First-principles data

- CsAgO in Cmcm: r²SCAN+rVV10 calculated band gap Eg 1.50 eV
- Rb3Sn2F7 in Fmm2, no. 42: TASK calculated band gap Eg 5.55 eV
- Cd2SbP2Br in C2/c, no. 15: DD-RSH-CAM with spin-orbit coupling calculated band gap Eg 2.16 eV
- NaIrS2 in R3m, no. 160: DFT-HSE06 calculated band gap Eg 2.01 eV